First-principles data

Compound  Space group  System  Method  Remark  Result
orthorhombic Li9BiSb2  Immm, No. 71  +1.5% biaxial strain in the (001) plane, other dimensions held  HSE06 hybrid DFT  doubtful: the step to a band edge, which was taken from another method's bands, may not hold here  computed band gap 1.00 eV
SrCa7Ni4  P1  +3% biaxial strain in the (100) plane  GGA-PBEsol  -  computed band gap 0.00 eV
orthorhombic Sc4Bi3Se  Cmmm, No. 65  Immm order with 42% unlike pairs  SevenNet-0 (machine-learned potential)  -  energy of formation -0.97 eV per atom
tetragonal YbScRh2Te2  P-4m2, No. 115  -1% biaxial strain in the (001) plane  r2SCAN meta-GGA  -  lattice constant a 4.452 Å; lattice constant c 6.447 Å; density 8.824 g/cm³; mean distance to the nearest neighbour 2.726 Å; shortest distance from Rh to its first shell of neighbours 2.677 Å; longest distance from Rh to its first shell of neighbours 2.823 Å
Li4H16Sb3PC4O12  P1  -  r2SCAN+D3(BJ)  -  energy of formation -1.02 eV per atom
CaZrPb2O6  F-43m  -  GGA-PBEsol  without LO-TO splitting  top optical phonon 808 cm⁻¹
RbNa2Bi  Fm-3m  -  HSE06 hybrid DFT  -  computed smallest direct gap 0.556 eV
MoAl4  I4/m  -  GGA-PBEsol  -  volume 15.1 Å³ per atom
orthorhombic Ca2CdPBi  Cmc2_1, No. 36  -2.25% uniaxial strain along [100]  GGA-PBEsol  -  energy relative to the unstrained cell 3.594 meV/atom; uniaxial stress, positive in tension -1.870 GPa
tetragonal LaNiCoSn2  P4/nmm, No. 129  -  GGA-PBEsol  -  net moment 0.10 μB per atom
PbBeZn2S4  P3m1  -  HSE06 hybrid DFT  -  computed smallest direct gap 1.900 eV; hole mass (harmonic mean over directions) 0.546 m_e
Mn2HfZr2S8  C2/m  -  DFT-LDA  -  net moment 0.73 μB per atom